{"formula": "single Mo adatom at a close-packed step of Cu(100)", "xc": "DFT-PBEsol", "remark": "the adatom is metastable, as it's lower once it enters or rearranges the surface", "energy change on moving from the terrace to the foot of the step [eV]": -0.726}